{"compound": "TaV", "space_group": "P4/nmm", "system": "2 + 2 superlattice", "method": "r2SCAN meta-GGA", "remark": "doubtful", "phonon-limited resistivity at 300 K [μΩ cm]": 38}